{"compound": "LuPbPt (111)", "space_group": "#216", "method": "RPBE", "ΔE_C (RPBE) [eV]": 3.48, "ΔE_ads(CH3) at the RPBE level [eV]": 0.45, "E_ads(C) − E_ads(CH3) (RPBE) [eV]": 3.03}
{"compound": "GaNiY (101)", "space_group": "#62", "method": "RPBE", "ΔE_C (RPBE) [eV]": 1.76, "ΔE_ads(CH3) at the RPBE level [eV]": 0.35, "E_ads(C) − E_ads(CH3) (RPBE) [eV]": 1.42}
{"compound": "GaPtRh (013)", "space_group": "#62", "method": "RPBE", "ΔE_C (RPBE) [eV]": 2.13}
{"compound": "hexagonal Ge3Mn5 (10-12)", "space_group": "#193", "system": "slab: large", "method": "RPBE", "ΔE_C (RPBE) [eV]": 1.74, "ΔE_O (RPBE) [eV]": -0.38, "RPBE adsorption energy difference E_ads(C) − E_ads(O) [eV]": 2.12}